First-principles data

Within r2SCAN+rVV10, polar orthorhombic (Pca21) ZrO2 with Sn on 6.25% of the cation sites ((001) film at 0% biaxial strain, one quasi-random Zr30Sn2O64 cell, single domain, axis 1 the long one and 3 along the polarization as counted from fluorite) (remark: not checked against measurements) is found to have a piezoelectric charge constant d33,f of a clamped film, perpendicular to the film plane of -5.67 pm/V.